Computed values

With r2SCAN meta-GGA, we obtain for an O atom (bonded to 2 In and 1 Zn; to 3 In and 1 Zn without the defect; 2.72 Å from the defect) at interstitial H (charge -1; as a hydroxyl; nearest metals Zn at 2.5 Å, In at 2.5 Å, In at 2.7 Å, Zn at 2.7 Å and Zn at 2.8 Å) in amorphous InGaZnO4 (cooled at 270 K/ps) (remark: not checked against measurements; a learned potential made the glass; the structure isn't a minimum in HSE06; it may ionize in a larger cell; metals trap two of the electrons, and in HSE06 such forms are almost never as stable as charge +1; includes a lasting rearrangement of the glass; without the cell's charged background, about 0.2 eV higher per unit of positive charge; with the core hole its sign may differ) an O 1s XPS binding energy shift (initial-state approximation) referenced to the mean of all O sites in the defect-free film of -0.49 eV and an O 1s binding energy shift without final-state effects, relative to the same atom in the absence of the defect of -0.21 eV.